Calculated properties

crystal & space group & system & method & remark & result \\
\hline
lanthanum aluminum oxide La4Al2O9 & P21/c & (001) surface, outermost layer 2 O, subsurface La, La, O, half a layer of O and Al & DFT (r2SCAN) & - & surface energy 1.4 J/m2 \\
C10H16Cl4CuN2 & P1 & - & r2SCAN+rVV10 & - & calculated smallest valence-to-conduction band separation at the same k-point 1.26 eV \\
ordered Cd0.25Zn0.75Te & P-43m & Te-on-Cd antisite defect & r2SCAN+rVV10 with HSE06 band edges & further charges may be stable & number of unpaired electrons (q = +2) 0.00; number of unpaired electrons (q = +1) 1; number of unpaired electrons (q = 0) 0.00; number of unpaired electrons (q = -2) 0.00 \\
BaN10Si7 (010) surface & Pc & outermost layer N, subsurface Ba, 2 Si and 2 N, from the bulk band edges & hybrid DFT (HSE06) & - & ionization energy 5.5 eV \\
AsMgPSi & I212121 & As vacancy defect & r2SCAN with HSE06 band edges & - & emission bandwidth at 300 K for electron capture by a center of charge +1 0.30 eV \\
β-GeTe (110) surface & - & outermost layer GeTe, subsurface GeTe & r2SCAN+rVV10 & - & average surface stress (fxx + fyy)/2 (positive in tension) 0.2 N/m \\
MgO10P2Ti2 & P21/c & F-on-O substitution, site 4e at 0.23 0.16 1.0 & r2SCAN with HSE06 band edges & further charges may be stable; Its formation energy is below zero at every Fermi level, so either the crystal takes up this defect in bulk, or a competing phase that would limit it isn't listed & (0/+1) CTL above the VBM 3.50 eV; (0/+1) CTL below the CBM 1.57 eV \\
BLi3S3 & Pnma & Si-on-B substitution & r2SCAN with HSE06 band edges & - & emission bandwidth at 300 K for electron capture by a center of charge +1 0.64 eV \\
Zn0.75Mg0.25SiP2 & I-42d & chemically disordered alloy & DFT (r2SCAN) & - & formation energy per atom -0.4 eV atom⁻¹ \\
Mo2Ni3O11Te (001) surface & C2/m & outermost layer 2 O, subsurface O, from the bulk band edges & hybrid DFT (HSE06) & - & ionization energy 8.5 eV \\
monoclinic Ga2O3 & - & S-on-O substitution complexed with a Hf-on-Ga substitution & DFT (r2SCAN) & - & metastable (+3/+4) CTL above the VBM -0.36 eV; metastable (+2/+3) CTL above the VBM 0.73 eV; metastable (+1/+2) CTL above the VBM 0.04 eV \\
Cs2I6Po (111) surface & Fm-3m & outermost layer CsI3, subsurface Po & r2SCAN+rVV10 & - & surface energy 0.1 J/m2 \\